Simulation summary

| crystal | space group | case | method | remark | result |
|---|---|---|---|---|---|
| Mn3PtS8 | R-3m | sheet, 2 layers | rVV10 | doubtful: the gap is so narrow that the bands may be inverted | directionally averaged hole effective mass (harmonic mean) 0.347 m_0 |
| ScTe3Y | P2_1/m | - | optPBE-vdW | - | directionally averaged hole effective mass (harmonic mean) 0.382 m_0 |
| SrMg5O6 | C2/m | - | DFT (r2SCAN) | - | directionally averaged hole effective mass (harmonic mean) 0.949 m_0 |
| NiO2 | P63mc | sheet, 2 layers | r²SCAN+D3(BJ) | doubtful: two programs disagree under rVV10 | directionally averaged hole effective mass (harmonic mean) 2.994 m_0 |
| PbMn2Br6 | C2/m | sheet, 1 layer | DFT (LDA) | doubtful | directionally averaged hole effective mass (harmonic mean) 0.786 m_0 |
| Ga2S3 | Cmc21 | sheet, 2 layers | rVV10 | - | directionally averaged hole effective mass (harmonic mean) 1.616 m_0 |
| Cs2Rb2TeSe | Imma | - | DFT (r2SCAN) | doubtful | directionally averaged hole effective mass (harmonic mean) 2.634 m_0 |
| InAl2AsSb2 | Imm2 | - | DFT (r2SCAN) | - | directionally averaged hole effective mass (harmonic mean) 0.174 m_0 |
| CaSb2O4 | C2/m | - | r²SCAN+D3(BJ) | - | directionally averaged hole effective mass (harmonic mean) 1.531 m_0 |
| Sr2In3GaS8 | P222 | - | DFT-PBEsol | - | directionally averaged hole effective mass (harmonic mean) 0.887 m_0; median photon energy of the optical transitions 5.558 eV; excess enthalpy over a mechanical mixture of I422 SrIn2S4 and I422 SrGa2S4 6.582 meV atom⁻¹ |
| Mg2Cd3Se4Te | Cm | - | DFT-PBEsol | - | directionally averaged hole effective mass (harmonic mean) 0.402 m_0 |
| Se2SnZn | P6_3mc | - | rVV10 | - | directionally averaged hole effective mass (harmonic mean) 0.366 m_0; modulus of rigidity (Hill average) 11.29 GPa; E_VRH 29.82 GPa; elastic stiffness constant C11 64.31 GPa; elastic stiffness constant C12 24.27 GPa |
| Ge4Se3Te | P21/m | - | r²SCAN+rVV10 | - | directionally averaged hole effective mass (harmonic mean) 0.455 m_0 |
| Cs2Mg2KTlTe4 | Cm | - | DFT (r2SCAN) | doubtful | directionally averaged hole effective mass (harmonic mean) 0.757 m_0 |
| Pb3S2Te | C2/c | - | DFT (LDA) | doubtful | directionally averaged hole effective mass (harmonic mean) 0.126 m_0 |
| BrRhTe | P2_1/m | - | EV93 | doubtful | directionally averaged hole effective mass (harmonic mean) 0.386 m_0 |
| GaInLa2O6 | P2_1/c | - | DFT-PBEsol | doubtful | directionally averaged hole effective mass (harmonic mean) 3.132 m_0 |
| F12PbPd2Sn | R-3m | - | HLE17 | - | directionally averaged hole effective mass (harmonic mean) 4.029 m_0 |
| Mo2SSeTe2 | Cm | - | DFT (r2SCAN) | - | directionally averaged hole effective mass (harmonic mean) 1.352 m_0 |
| stannous chloride | C2/m | nanosheet, 1 layer thick | r²SCAN+rVV10 | - | directionally averaged hole effective mass (harmonic mean) 2.162 m_0 |
| AsIn4PSb2 | I-4 | - | DFT (r2SCAN) | doubtful: the gap is so narrow that the bands may be inverted | directionally averaged hole effective mass (harmonic mean) 0.045 m_0 |
| C2SiTi | P-4m2 | - | DFT (r2SCAN) | - | directionally averaged hole effective mass (harmonic mean) 0.742 m_0 |
| K2PdSSe | Cm | - | DFT (r2SCAN) | doubtful | directionally averaged hole effective mass (harmonic mean) 1.981 m_0 |
| Ge2SeTe | Pmc21 | - | rev-vdW-DF2 | - | directionally averaged hole effective mass (harmonic mean) 0.291 m_0; modulus of rigidity (Hill average) 14.40 GPa; E_VRH 36.57 GPa; νH 0.270 |